First-principles data

Ni(Cu) (next to 4 Cr and 8 Pt) in CrPt4Cu3 (C2/m) (1 out of 12) was studied in DFT (r2SCAN), where its N(E) within ~0.4 eV of E_F equals 0.658 states/eV per atom, its total magnetization of the cell equals 13.59 μB and its maximum local spin moment equals 2.989 μB. Within DFT (r2SCAN), AgCr4MnSe8 (I-4m2) is found to have a N(E) within ~0.4 eV of E_F of 0.263 states/eV per atom, a spin polarization P close to the Fermi level of 68.15 % and a maximum local spin moment of 4.297 μB. Ba(La) in Ca3LaPd4 (P4/mmm) (1 out of 4) was studied in DFT (r2SCAN) (remark: doubtful), where its N(E) within ~0.4 eV of E_F equals 0.325 states/eV per atom. Cl(S) in Zr2PS2 (R-3m) (1 out of 14) was studied in r2SCAN+D3(BJ), where its N(E) within ~0.4 eV of E_F equals 0.325 states/eV per atom. Within DFT (PBEsol), Nb6MoSn (Pm-3) is found to have a N(E) within ~0.4 eV of E_F of 0.743 states/eV per atom. Sr4Ag (R-3m) was studied in hybrid DFT (HSE06), where its N(E) within ~0.4 eV of E_F equals 0.898 states/eV per atom. Neutral Ge(Ru) in RuCo3Ge3Si (R3) (cell size N_atoms = 32) was studied in DFT-LDA, where its N(E) within ~0.4 eV of E_F equals 0.493 states/eV per atom, its total magnetization of the cell equals 0.001 μB and its maximum local spin moment equals 0.001 μB. Within r2SCAN+rVV10, Ti7WC6N2 (Pm) is found to have a N(E) within ~0.4 eV of E_F of 0.297 states/eV per atom. YCo9Si2 (I4_1/amd) was studied in N12, where its N(E) within ~0.4 eV of E_F equals 1.293 states/eV per atom, its spin polarization P close to the Fermi level equals -34.61 % and its maximum local spin moment equals 0.946 μB. Within HSE12s, Ag5Cu4 (R3) is found to have a N(E) within ~0.4 eV of E_F of 0.236 states/eV per atom. Mn2Fe2PdPt5Ni6 (Fmm2) was studied in DFT (PBEsol), where its N(E) within ~0.4 eV of E_F equals 0.808 states/eV per atom, its spin polarization P close to the Fermi level equals -13.88 %, its maximum local spin moment equals 3.507 μB and its ΔH_mix relative to MnFePt3Ni3 (Pmmm) and MnFePd3Ni3 (Pmmm) equals -0.132 meV atom⁻¹. Within SCAN+rVV10, neutral V(Au) (site 2 of 2) in PdAu2In (I-4m2) (cell size N_atoms = 32) is found to have a N(E) within ~0.4 eV of E_F of 0.340 states/eV per atom. Within HLE17, neutral Al(B) in ScAl2B6 (P6/mmm) (cell size N_atoms = 54) is found to have a N(E) within ~0.4 eV of E_F of 0.163 states/eV per atom. Within DFT (r2SCAN), Fe5Co3B8 (Cm) is found to have a N(E) within ~0.4 eV of E_F of 0.541 states/eV per atom, a spin polarization P close to the Fermi level of -35.29 % and a maximum local spin moment of 2.102 μB. Within hybrid DFT (HSE06), Y3Si4 (Cmcm) is found to have a N(E) within ~0.4 eV of E_F of 0.286 states/eV per atom. Neutral V(La) (next to 1 Sb, 3 Se and 2 Sn) in La4SnSbSe2 (P2/m) (cell size N_atoms = 32) was studied in HSEsol, where its N(E) within ~0.4 eV of E_F equals 0.274 states/eV per atom.